Computed values

At the HSE06 level, monoclinic WYMgBaO$_6$ (space group No. 8) shows a calculated electronic band gap of 0.0 eV.

According to r2SCAN, Zn2PN3 (space group Cmc21) (-2% uniaxial strain along [100]) has a lowest optical-branch frequency at the BZ center (negative for an imaginary mode) of 130.7 cm⁻¹, an average ε$_∞$ of 5.021 and a mean long-wavelength refractive index of 2.241.

At the PBEsol level, orthorhombic BiZnCaSrAs (space group No. 36) shows an aggregate shear-wave velocity V$_S$ of 2.222 km/s and a θ$_D$ from the mean sound velocity of 243.8 K.

At the r2SCAN level, tetragonal Nb$_4$N$_5$ (space group No. 87) ((001) plane strained biaxially by +0.8%) shows a D(E) averaged from about 0.2 eV below to about 0.2 eV above E$_F$ of 0.218 states/eV per atom, an E$_{strain}$ of 2.636 meV atom⁻¹ and a mean in-plane stress σ$_∥$ (positive = tensile) of 4.495 GPa.

According to EAM (force field), monoclinic NiCo$_7$Ti$_4$ (space group No. 10) (at p = 20 GPa) has an average volume per atom of 12 Å³/atom.

At the PBEsol level, monoclinic Sn$_3$Zn$_2$O$_8$ (space group No. 12) shows an ε(0) of 13.

According to rev-vdW-DF2, trigonal palladium dioxide (PdO$_2$) (space group No. 164) (remark: without LO-TO splitting) has a top zone-centre optical mode of 567 cm⁻¹.

At the PET-OMat-S (machine-learned potential) level, rhombohedral Y$_3$S$_2$ (space group No. 166) shows a lowest optical-branch frequency at the BZ center (negative for an imaginary mode) of 92.37 cm⁻¹.